DFT results

Hf3SiB4 (Pmmm)
functional: DFT-r2SCAN
calculated bandgap energy: 0.0 eV

HfSn$_4$O$_6$ (P$\bar{4}$2$_1$c)
functional: DFT-HSE06
calculated bandgap energy: 3.1 eV

Ni$_2$PtB$_3$ (Cmcm)
functional: DFT-r2SCAN
calculated bandgap energy: 0.0 eV

TlAlTiGeO6 (C2)
functional: DFT-HSE06
calculated bandgap energy: 5.5 eV

TiGe$_2$O$_6$ (Pbcn)
functional: DFT-r2SCAN
calculated bandgap energy: 2.9 eV

La$_{12}$BiNb$_3$O$_{28}$ (Pm)
functional: DFT-HSE06
calculated bandgap energy: 3.8 eV

RbNbSe$_2$ (P6$_3$/mmc)
functional: G0W0 with spin-orbit coupling
calculated bandgap energy: 1.0 eV

LiTeOF$_5$ (C2/m)
functional: DFT-r2SCAN
calculated bandgap energy: 4.2 eV

Cu2SiSe3 (Cc)
functional: DFT-HSE06
calculated bandgap energy: 1.2 eV

Na$_2$Ba$_4$O$_5$ (R$\bar{3}$m)
functional: r²SCAN+rVV10
calculated bandgap energy: 3.2 eV

CuCd2InS4 (I-42m)
functional: DFT-HSE06
calculated bandgap energy: 1.5 eV

Cd2In2Te5 (P21)
functional: DD-r²SCANH with spin-orbit coupling
calculated bandgap energy: 1.6 eV

CsBa$_2$W$_2$ReO$_{12}$ (P$\bar{1}$)
functional: DFT-r2SCAN
calculated bandgap energy: 3.7 eV

Gd$_{12}$Al$_{17}$Si$_3$O$_{45}$N$_3$ (P1)
functional: DFT-HSE06
calculated bandgap energy: 4.7 eV

layered LiNbO$_2$
functional: HSE06 with spin-orbit coupling
calculated bandgap energy: 2.3 eV

BaAgScSeS2 (P21/m)
functional: DD-RSH-CAM with spin-orbit coupling
calculated bandgap energy: 1.6 eV

UCo$_2$AsN (Cmcm)
functional: DFT-r2SCAN
calculated bandgap energy: 0.0 eV

BeAl$_2$Si$_{34}$C$_{36}$ (Cm), start: r²SCAN
functional: GW (G0W0 from r²SCAN)
calculated bandgap energy: 3.2 eV

La$_3$Ni$_2$Cu$_9$ (Immm)
functional: DFT-r2SCAN
calculated bandgap energy: 0.0 eV

LiRhCdSn (F-43m)
functional: DFT-HSE06
calculated bandgap energy: 0.0 eV

NaGaTe₂ (I-42d)
functional: DFT-HSE06
calculated bandgap energy: 2.3 eV

Fr$_2$O (Fm$\bar{3}$m)
functional: r²SCAN+rVV10
calculated bandgap energy: 1.1 eV

KEr$_2$CuS$_4$ (Cmcm)
functional: DFT-HSE06
remark: 4f levels left out
calculated bandgap energy: 2.0 eV

Mn3Fe2Ge2Si (Cm)
functional: DFT-r2SCAN
calculated bandgap energy: 0.0 eV